First-principles data

Calculations on Re on Al's site in ScAl7N8 (Cm) (an ordered alloy, on the 2a site with 4 N neighbours at a mean 1.91 Å) with hybrid DFT (HSE06) yield a nearest-neighbour distance dNN of Re (neighbour: N), charge -2 of 2.10 Å, a rhenium displacement from the lattice site in the -2 charge state of 0.36 Å, a nearest-neighbour distance dNN of Re (neighbour: N), charge -3 of 2.09 Å and a rhenium displacement from the lattice site in the -3 charge state of 0.44 Å.